Simulation summary

With r2SCAN+rVV10 with HSE06 band edges, we obtain for F-43m InSb(110) on Pnma Sb2Se3(100) a valence band lineup (InSb measured from Sb₂Se₃) of 0.741 eV and a conduction band lineup (InSb measured from Sb₂Se₃) of -0.512 eV. Calculations on tetragonal Sr₄P₂O(001) on a rhombohedral AlF₃(011̄2) substrate with r2SCAN+rVV10 with HSE06 band edges yield a valence band lineup (Sr₄P₂O measured from AlF₃) of 8.83 eV and a conduction band lineup (Sr₄P₂O measured from AlF₃) of -0.00705 eV. Calculations on tetragonal CuAlS₂(110) on a cubic HfO₂(110) substrate with r2SCAN+rVV10 with HSE06 band edges yield a valence band lineup (CuAlS₂ measured from HfO₂) of 3.29 eV and a conduction band lineup (CuAlS₂ measured from HfO₂) of 0.994 eV. Calculations on orthorhombic BaTiO₃(100) on a tetragonal PbTiO₃(100) substrate with r2SCAN+rVV10 with HSE06 band edges yield a valence band lineup (BaTiO₃ measured from PbTiO₃) of -1.09 eV and a conduction band lineup (BaTiO₃ measured from PbTiO₃) of -0.437 eV.